{"compound": "rock-salt GeS", "space_group": "Fm-3m", "system": "at 7.5 GPa", "method": "r2SCAN", "cell length a [Å]": 5.226, "crystal density [g/cm3]": 4.872, "mean NN distance [Å]": 2.613, "d_min(S–first shell) [Å]": 2.613, "maximum first-shell bond length around sulfur [Å]": 2.613, "relative volume change [%]": -8.784, "experimental value": "GeS (amorphous) at ambient pressure: density = 3.31 g/cm³"}
{"compound": "cubic tungsten(VI) oxide", "system": "uniaxial strain ε = -1.5% along [001]", "method": "vdW-DF-cx", "calculated minimum direct energy gap [eV]": 1.550, "experimental value": "unstrained WO3 (P21/c): smallest direct gap = 3.5 eV (direct optical gap, photoelectrochemical)"}
{"compound": "rhombohedral MnFeCo3Ni3 intermetallic", "space_group": "R-3m", "method": "MEAM (force field)", "lowest zone-centre optic mode frequency (negative when imaginary) [cm⁻¹]": 134.0}
{"compound": "MoSn3S8", "space_group": "R-3m", "system": "+1.2% biaxial strain in the (0001) plane", "method": "PBE", "electronic density of states near the Fermi level (within about 0.4 eV) [states/eV per atom]": 0.484, "E_strained − E_unstrained [meV atom⁻¹]": 1.340, "average in-plane stress (tensile positive) [GPa]": 0.815}
{"compound": "orthorhombic ZnSnH6 (zinc tin hydride)", "space_group": "Imma", "method": "PBE", "formation energy from the elements [eV/atom]": 0.33}
{"compound": "monoclinic ordered Hf0.25Ti0.75O2", "space_group": "C2/m", "system": "under biaxial strain of +2% in the (100) plane", "method": "GFN1-xTB (tight binding)", "remark": "doubtful", "electron effective mass [mₑ]": 1.34}
{"compound": "tetragonal Hf4TiSnSi2O16", "space_group": "P-4m2", "method": "PET-OMat-S (machine-learned potential)", "cell volume per atom [Å³ per atom]": 11.9}
{"compound": "w-BN", "space_group": "P63mc", "system": "-1.5% biaxial strain in the (0001) plane", "method": "PBEsol", "E_strained − E_unstrained [meV atom⁻¹]": 9.384, "average in-plane stress (tensile positive) [GPa]": -17.44}